{"formula": "tetragonal RhNiCu6", "sg": "P4/mmm, #123", "xc": "GAM", "formation energy from the elements [eV atom⁻¹]": 0.03}
{"formula": "HfTi3N4", "sg": "Pm-3m", "xc": "DFT-r2SCAN", "formation energy from the elements [eV atom⁻¹]": -1.91}
{"formula": "NaAuO2", "sg": "Cmcm", "xc": "DFT-PBEsol", "formation energy from the elements [eV atom⁻¹]": -0.81}
{"formula": "WO3", "sg": "P21/c", "xc": "DFT-PBEsol", "mean W–neighbor distance (6 nearest neighbors) [Å]": 1.921}
{"formula": "hexagonal Ti2AuNiAl2", "sg": "P-6m2, #187", "xc": "DFT-HSE06", "theoretical band gap Eg [eV]": 0.00}
{"formula": "tetragonal Fe5MoGe2", "sg": "P-4m2, #115", "xc": "DFT-HSE06", "formation energy from the elements [eV atom⁻¹]": 0.00}
{"formula": "YNb2Al4", "sg": "I4/mmm", "xc": "LDA (VWN)", "theoretical band gap Eg [eV]": 0.00}
{"formula": "BaCN2", "sg": "R-3m", "case": "-1% biaxial strain in the (0001) plane", "xc": "rSCAN", "theoretical direct band gap [eV]": 4.115}
{"formula": "tetragonal Rb3AuI2", "sg": "I4/mmm, #139", "xc": "DFT-r2SCAN", "remark": "without LO-TO splitting", "highest optical phonon frequency at Γ [1/cm]": 85}
{"formula": "trigonal Sr2SeI2", "sg": "P-3m1, #164", "case": "on the lattice of Sr2TeI2", "xc": "HSE06+D3", "remark": "without LO-TO splitting", "highest optical phonon frequency at Γ [1/cm]": 151}
{"formula": "monoclinic Hf2Ti4CN3", "sg": "C2, #5", "xc": "DFT-PBEsol", "atomic volume [Å³/atom]": 12.3}
{"formula": "MgGa2Se4", "sg": "P-42m", "xc": "DFT-HSE06", "remark": "without LO-TO splitting", "highest optical phonon frequency at Γ [1/cm]": 295}